First-principles data

RhBi2 [P-1, no. 2], neutral Rh vacancy (VRh) (site 2 of 2), 24-atom supercell
functional: v2-sregTM
average DOS within approximately ±0.4 eV of the Fermi level: 0.386 states/eV per atom

TiTa5Al2C4 [P3m1, no. 156], Nb substitutional on Ti (NbTi), 1 out of 4
functional: HISS
average DOS within approximately ±0.4 eV of the Fermi level: 0.196 states/eV per atom

W3ReS2Se6 [Pm, no. 6], neutral W vacancy (VW) (site 1 of 3), 24-atom supercell
functional: optB88-vdW
average DOS within approximately ±0.4 eV of the Fermi level: 0.470 states/eV per atom

GeSi7 [R-3m, no. 166]
functional: optB88-vdW
average DOS within approximately ±0.4 eV of the Fermi level: 0.462 states/eV per atom

BaIr2 [P4332], neutral O interstitial, 24-atom cell
functional: HSE
average DOS within approximately ±0.4 eV of the Fermi level: 0.481 states/eV per atom

Ti3Fe2Al [P4/mmm, no. 123]
functional: r²SCAN
remark: doubtful: a missing or small moment may come from starting with too little spin, or none
average DOS within approximately ±0.4 eV of the Fermi level: 0.745 states/eV per atom

Y2Pd3RhGe4 [C222, no. 21], Au substitutional on Pd (AuPd) (4-fold site), 1 out of 9
functional: r²SCAN
average DOS within approximately ±0.4 eV of the Fermi level: 0.486 states/eV per atom

Zr2PbC [P63/mmc, no. 194], neutral C vacancy (VC), 32-atom supercell
functional: BEEF-vdW
average DOS within approximately ±0.4 eV of the Fermi level: 0.516 states/eV per atom

ZrPd14Au [P4/mmm, no. 123], neutral Pd vacancy (VPd) (site 1 of 5), 32-atom supercell
functional: GGA-PBEsol
average DOS within approximately ±0.4 eV of the Fermi level: 1.161 states/eV per atom

NbAsSe [Immm]
functional: r2SCAN+SOC
average DOS within approximately ±0.4 eV of the Fermi level: 0.565 states/eV per atom

La2Ta4Si3GeC2 [I4mm]
functional: r2SCAN-L
average DOS within approximately ±0.4 eV of the Fermi level: 0.532 states/eV per atom

In3N2P [P3m1, no. 156], neutral In vacancy (VIn) (site 6 of 6), 36-atom supercell
functional: r²SCAN
average DOS within approximately ±0.4 eV of the Fermi level: 0.326 states/eV per atom

Ru2Co5Ni3 [P3m1, no. 156]
functional: WC
average DOS within approximately ±0.4 eV of the Fermi level: 1.210 states/eV per atom
spin polarisation in the vicinity of the Fermi level: -30.33 %
maximum local spin moment: 1.746 μ_B

TiAg3Zn12 [P4/mmm, no. 123]
functional: GGA-PBEsol
average DOS within approximately ±0.4 eV of the Fermi level: 0.301 states/eV per atom

Au3Cu5Sn8 [P-3m1]
functional: SG4
average DOS within approximately ±0.4 eV of the Fermi level: 0.346 states/eV per atom

Pu5Os3 [C2/c, no. 15]
functional: GGA-PBEsol
average DOS within approximately ±0.4 eV of the Fermi level: 2.882 states/eV per atom
spin polarisation in the vicinity of the Fermi level: 76.85 %
maximum local spin moment: 4.498 μ_B